Simulation summary

r²SCAN+rVV10 predicts that the (110) surface of Rb2SiAs2 (Ibam) (ending in Rb over As, from the bulk band edges) (remark: The ionisation energy lies outside the usual range, so it may be wrong) has an IP of 1.68 eV.

r2SCAN predicts that BaW2TeO9(001) surface (P21) (top layer O, then Te) has a surface energy σ of 0.50 J m⁻².

r²SCAN+rVV10 predicts that Tl3NbSe4(100) surface (I-43m) (top layer 2 Se, then Tl3Nb) has a surface energy σ of 0.30 J m⁻².

r2SCAN gives Sn_In–V_P in zinc-blende InP a complex binding energy for (Sn_In-V_P)^{+2} from Sn_In^{+1} + V_P^{+1} (energy cost of separating the pair) of 0.16 eV and a complex binding energy for (Sn_In-V_P)^{0} from Sn_In^{+1} + V_P^{-1} (energy cost of separating the pair) of 0.71 eV.

r²SCAN+rVV10 with HSE06 band edges gives an Ag_Hg center in alpha-HgS a charge-state transition level (0/−1) referenced to the VBM of 0.75 eV and a charge-state transition level (0/−1) under the CBM of 1.46 eV.

r²SCAN with HSE06 band edges gives a Li_Ca center in Ca3AlN3 (P21/c) (Wyckoff position 4e at (0.35, 0.72, 0.8)) (remark: further charges may be stable) a charge-state transition level (0/−1) referenced to the VBM of 0.64 eV and a charge-state transition level (0/−1) under the CBM of 3.00 eV.

r²SCAN+rVV10 with HSE06 band edges gives a F_S center in CdS (P63mc) (2a position (0, 0, 0.13), optimal growth conditions for forming this defect) (remark: further charges may be stable) a midgap formation energy of 0.50 eV.

r²SCAN+rVV10 with HSE06 band edges gives a F_Se center in ordered ZnTe0.25Se0.75 (P-43m) (at the defect's most favorable μ limit) an E_f(q = +1, E_F = E_VBM) of 0.06 eV, an E_f(q = 0, E_F = E_VBM) of 1.93 eV and an E_f(q = -1, E_F = E_VBM) of 2.98 eV.

r²SCAN with HSE06 band edges predicts that a V_Mg center in MgSe2O5 (Pbcn) has a charge-state transition level (−1/−2) referenced to the VBM of 1.24 eV and a charge-state transition level (−1/−2) under the CBM of 3.16 eV.

r²SCAN with HSE06 band edges predicts that a V_Ba center in BaCuScS3 (Cmcm) (at the defect's most favorable μ limit) has an E_f(q = 0, E_F = E_VBM) of 1.44 eV, an E_f(q = -1, E_F = E_VBM) of 1.47 eV and an E_f(q = -2, E_F = E_VBM) of 1.60 eV.

HSE06 predicts that Si on Zr's site next to Ti on Zr's site in monoclinic ZrO2 (P21/c) has a charge-state transition level (+1/0) referenced to the VBM of 0.81 eV, a charge-state transition level (+1/0) under the CBM of 4.40 eV, a charge-state transition level (0/−1) referenced to the VBM of 3.63 eV and a charge-state transition level (0/−1) under the CBM of 1.58 eV.

r²SCAN+U predicts that åkermanite-type Ba2CoGe2O7(101) surface (top layer O (out of GeO), then Ba, 2 O, Ge (out of GeO) and CoO, from the bulk band edges) has an IP of 4.63 eV.